First-principles data

crystal  space group  case  measured  method  remark  enthalpy of formation [eV/atom]
Hf2CN  C2/m  -  -  PET-OMat-S (machine-learned potential)  -  -1.47
BiSb3O2S4  -  sheet  -  PBEsol+D3(BJ)  doubtful: it includes the strain energy of another functional's geometry  -0.53
GaAu  Pnma  -  -  PBEsol+D3  doubtful: it includes the strain energy of another functional's geometry  -0.29
ordered SrHf0.25Zr0.75O3  P4/m  -  -  PBEsol  -  -3.43
tin dioxide  P3221  -  SnO2 (tetragonal, P42/mnm): formation enthalpy -577.6 kJ/mol (298.15 K)  PBEsol+D3  doubtful: it includes the strain energy of another functional's geometry  -1.41
MoTa3Se8  Cm  -  -  LDA  -  -0.77
ordered W0.5Mo0.5Se2  C2/m  -  -  MACE-MPA-0 (machine-learned potential)  doubtful: it includes the strain energy of another functional's geometry  -0.60
In2Sc2YN5  R3m  -  -  WC  doubtful: it includes the strain energy of another functional's geometry  -1.11
calcium plumbate  Pbam  -  -  PBE+D3  -  -2.18
SnTi2ZrS8  Pm  2D sheet, 1L  -  LDA  doubtful: it includes the strain energy of another functional's geometry  -1.27
vacancy-ordered double perovskite HfRb2I6  -  -  -  SevenNet-0 (machine-learned potential)  -  -1.37
ordered Mg0.5Cd0.5S0.5Te0.125Se0.375  Imm2  -  -  PET-OMAD-S (machine-learned potential)  -  -0.90
AuIn4  C2/m  -  -  SevenNet-0 (machine-learned potential)  -  -0.06
Al3AsSb2  Imm2  -  -  LDA  -  -0.23
ordered In0.25Al0.75As  Cc  -  -  PBEsol  -  -0.37
InBP2  R3m  -  -  optB86b-vdW  doubtful: it includes the strain energy of another functional's geometry  0.15
lithium orthogermanate  Cmcm  -  -  PBEsol  -  -1.99
ordered GeTe0.25Se0.75  -  2D sheet  -  PBE  -  -0.16
AlB5N6  P-62m  -  -  r2SCAN  doubtful: it includes the strain energy of another functional's geometry  -1.17
Al2B4P5N  Cm  -  -  PBEsol  doubtful: it includes the strain energy of another functional's geometry  -0.42
lithium thiogallate  P-3m1  -  -  rSCAN  doubtful: it includes the strain energy of another functional's geometry  -1.05
AgNaH2F4  C2/m  -  -  PBEsol  -  -1.77
thorium dodecaboride  Fm-3m  -  -  PBEsol  -  -0.27
ordered TaW1.5Mo0.5  Cmm2  -  -  PBEsol  -  -0.04